Computed values

heavily selenium-doped β-Ga₂O₃ (C2/m) with dopants occupying 4.17% of the gallium sites (1.6×10²¹ atoms/cm³), neutral impurity under periodic boundary conditions, site surrounded by 4 O, site-symmetry group m (Cs), cell held at the undoped r2SCAN lattice, without spin-orbit coupling by LAK on r2SCAN geometries (remark: not checked against measurements; another form is close in energy, and other methods may prefer it) → magnetic moment per dopant atom 1 Bohr magnetons, local magnetic moment of Se 0.46 Bohr magnetons, magnetic moment on the nearest neighbors of Se 0.30 Bohr magnetons
Mo(CO)₆ at Si-terminated MoSi₂(112) (tetragonal polymorph) precovered by 3.6 N(CH₃)₂ per nm², lateral cell area: 1.65 nm² by optB88-vdW//rev-vdW-DF2 (remark: the same calculation in rev-vdW-DF2 missed its lab check on clean surfaces) → Ead (negative = bound) -0.60 eV
gaseous BuPO3H2, name: butylphosphonic acid by G0W0@ωB97X-D3(BJ)//ωB97X-D3(BJ) → ionisation energy of occupied level 1, counted from the highest, degenerate levels grouped 11.0 eV, ionisation energy of occupied level 2, counted from the highest, degenerate levels grouped 11.2 eV, ionisation energy of occupied level 3, counted from the highest, degenerate levels grouped 12.1 eV, ionisation energy of occupied level 4, counted from the highest, degenerate levels grouped 12.4 eV, ionisation energy of occupied level 5, counted from the highest, degenerate levels grouped 12.7 eV, ionisation energy of occupied level 6, counted from the highest, degenerate levels grouped 13.1 eV
silanol-terminated SiO₂(101) in the α-cristobalite structure, αOH = 4.9 OH/nm² (single silanols only), reaction O-H* + SbI3 → O-SbI2* + HI (first ligand exchange), lateral cell area of 1.63 nm² by transition-state theory on ωB97M-V//r2SCAN+rVV10 (remark: r2SCAN+rVV10 missed its lab check on barriers; a higher saddle may lie on the way; the products lie above the transition state) → log10 of the reaction rate per free site in s⁻¹ from the gas at 1 Torr and 100 °C -3.9, log10 of the reaction rate per free site in s⁻¹ from the gas at 1 Torr and 200 °C -3.3, log10 of the reaction rate per free site in s⁻¹ from the gas at 1 Torr and 300 °C -2.8, log10 of the reaction rate per free site in s⁻¹ from the gas at 1 Torr and 400 °C -2.5, log10 of the rate coefficient in s⁻¹ for crossing the barrier out of the adsorbed state at 100 °C -1.3, log10 of the rate coefficient in s⁻¹ for crossing the barrier out of the adsorbed state at 200 °C 1.5